DFT results

an antiparallel bilayer of ZrS2 on GaSe sliding from AbbA BaC to AbbA CbA stacking (site order bottom to top, uppercase = anion, coherently strained layers) was studied in r2SCAN+rVV10 (remark: not checked against measurements; the shear stress is rough), where its peak interlayer shear stress (out of AbbA CbA stacking) equals 341 MPa.